Computed values

scalar-relativistic r2SCAN run on an isolated pair of neutral Ga and Ru atoms, lowest electronic state found, spin-unrestricted finished: N↑ − N↓ at 0.3 Å separation = 1, N↑ − N↓ at 0.35 Å separation = 3, N↑ − N↓ at 0.4 Å separation = 3, N↑ − N↓ at 0.45 Å separation = 3, N↑ − N↓ at 0.5 Å separation = 1, N↑ − N↓ at 0.6 Å separation = 1
scalar-relativistic r2SCAN run on free pair of neutral fluorine and osmium atoms, lowest-energy state found, separate α and β spatial orbitals finished: N↑ − N↓ at 0.2 Å separation = 1, N↑ − N↓ at 0.25 Å separation = 1, N↑ − N↓ at 0.3 Å separation = 3, N↑ − N↓ at 0.35 Å separation = 3, N↑ − N↓ at 0.4 Å separation = 3, N↑ − N↓ at 0.45 Å separation = 3
scalar-relativistic r2SCAN run on free pair of neutral aluminum and argon atoms, lowest-energy state found, separate α and β spatial orbitals finished: N↑ − N↓ at 1.5 Å separation = 1, N↑ − N↓ at 1.6 Å separation = 1, N↑ − N↓ at 1.8 Å separation = 1, N↑ − N↓ at 2 Å separation = 1, N↑ − N↓ at 2.2 Å separation = 1, N↑ − N↓ at 2.4 Å separation = 1
scalar-relativistic r2SCAN run on isolated system of two neutral rhodium atoms, lowest-energy state found, separate α and β spatial orbitals (remark: spin-contaminated, so the true ground state's may differ) finished: N↑ − N↓ at 0.6 Å separation = 2
scalar-relativistic Hartree-Fock run on free pair of neutral titanium and bromine atoms, lowest-energy state found, separate α and β spatial orbitals (remark: unlike r2SCAN's) finished: N↑ − N↓ at 0.9 Å separation = 5
scalar-relativistic r2SCAN run on free pair of neutral rubidium and zirconium atoms, lowest-energy state found, separate α and β spatial orbitals finished: N↑ − N↓ at 0.7 Å separation = 3, N↑ − N↓ at 0.8 Å separation = 3, N↑ − N↓ at 0.9 Å separation = 3, N↑ − N↓ at 1 Å separation = 3, N↑ − N↓ at 1.1 Å separation = 1, N↑ − N↓ at 1.2 Å separation = 1
scalar-relativistic Hartree-Fock run on free pair of neutral potassium and iridium atoms, lowest-energy state found, separate α and β spatial orbitals (remark: unlike r2SCAN's) finished: N↑ − N↓ at 1.8 Å separation = 2
scalar-relativistic Hartree-Fock run on free pair of neutral sulfur and scandium atoms, lowest-energy state found, separate α and β spatial orbitals (remark: unlike r2SCAN's) finished: N↑ − N↓ at 0.2 Å separation = 5, N↑ − N↓ at 0.4 Å separation = 3, N↑ − N↓ at 0.45 Å separation = 3, N↑ − N↓ at 0.5 Å separation = 3, N↑ − N↓ at 0.8 Å separation = 5, N↑ − N↓ at 1.1 Å separation = 3
scalar-relativistic MP2 run on free pair of neutral yttrium and palladium atoms, lowest-energy state found, separate α and β spatial orbitals (remark: unlike r2SCAN's) finished: N↑ − N↓ at 0.45 Å separation = 1
scalar-relativistic r2SCAN run on an isolated pair of neutral Lu and Au atoms, lowest electronic state found, spin-unrestricted (remark: spin-contaminated, so the true ground state's may differ) finished: N↑ − N↓ at 0.6 Å separation = 0.00
scalar-relativistic PBE0 run on free pair of neutral bromine and thallium atoms, lowest-energy state found, separate α and β spatial orbitals (remark: unlike r2SCAN's) finished: N↑ − N↓ at 0.45 Å separation = 2, N↑ − N↓ at 0.5 Å separation = 2, N↑ − N↓ at 0.7 Å separation = 0.00
scalar-relativistic r2SCAN run on free pair of neutral indium and tellurium atoms, lowest-energy state found, separate α and β spatial orbitals finished: N↑ − N↓ at 0.35 Å separation = 1, N↑ − N↓ at 0.4 Å separation = 1, N↑ − N↓ at 0.45 Å separation = 1, N↑ − N↓ at 0.5 Å separation = 1, N↑ − N↓ at 0.6 Å separation = 3, N↑ − N↓ at 0.7 Å separation = 3
scalar-relativistic CCSD(T) run on free pair of neutral phosphorus and niobium atoms, lowest-energy state found, separate α and β spatial orbitals (remark: unlike r2SCAN's) finished: N↑ − N↓ at 0.25 Å separation = 0.00, N↑ − N↓ at 0.3 Å separation = 0.00, N↑ − N↓ at 0.35 Å separation = 0.00, N↑ − N↓ at 0.4 Å separation = 0.00, N↑ − N↓ at 1 Å separation = 0.00
scalar-relativistic r2SCAN run on free pair of neutral chromium and rubidium atoms, lowest-energy state found, separate α and β spatial orbitals finished: N↑ − N↓ at 2 Å separation = 5, N↑ − N↓ at 2.2 Å separation = 5, N↑ − N↓ at 2.4 Å separation = 5, N↑ − N↓ at 2.6 Å separation = 5, N↑ − N↓ at 2.8 Å separation = 5
scalar-relativistic r2SCAN run on free pair of neutral tantalum and osmium atoms, lowest-energy state found, separate α and β spatial orbitals (remark: spin-contaminated, so the true ground state's may differ) finished: N↑ − N↓ at 0.6 Å separation = 1, N↑ − N↓ at 1 Å separation = 1, N↑ − N↓ at 1.1 Å separation = 1
scalar-relativistic LDA run on free pair of neutral nickel and bismuth atoms, lowest-energy state found, separate α and β spatial orbitals (remark: unlike r2SCAN's) finished: N↑ − N↓ at 0.35 Å separation = 5, N↑ − N↓ at 1.5 Å separation = 1, N↑ − N↓ at 2.2 Å separation = 1